DFT results

Q: What does PBEsol give for La2PbTiO6 [P4/mmm, No. 123]?
A: The E_form is -2.43 eV atom⁻¹.

Task: estimate the LDA result for CsKMgSe2 [P-4m2, No. 115].
Answer: CBM effective mass 0.29 m_0

Task: estimate the vdW-DF-cx result for ordered MgSi0.5Ge0.5O3 [R3, No. 146].
Answer: theoretical band-gap energy 4.45 eV

Q: What does PBE give for ordered Hf0.5Zr0.5O2 [Pc, No. 7]?
A: The atomic volume is 11.8 Å3/atom.

Q: What does PBE+U give for YMnTlO4 [P4/nmm]?
A: The atomic volume is 14.4 Å3/atom.

Task: estimate the r2SCAN result for hcp Ir [P63/mmc] (remark: doubtful).
Answer: average v_F 5.413 10⁵ m/s

Task: estimate the PBE+D3(BJ) result for ScBi2SbS6 [R3m, No. 160].
Answer: CBM effective mass 0.26 m_0

Task: estimate the r2SCAN result for TaNbCo3Cu3 [P-6m2].
Answer: mean density of states in a window of roughly ±0.2 eV centred on E_F 0.773 states/eV per atom